[DFT-PBEsol] Cu [Fm-3m], randomly placed Co atoms on Cu sites, concentration of 12.0 per 100 lattice sites, magnetic moments initialized parallel (remark: from only two cells): typical Co–Co nearest-neighbor distance = 2.41 angstrom, typical shortest Co–Cu distance for each Co atom = 2.48 angstrom, typical Cu–Cu nearest-neighbor distance = 2.49 angstrom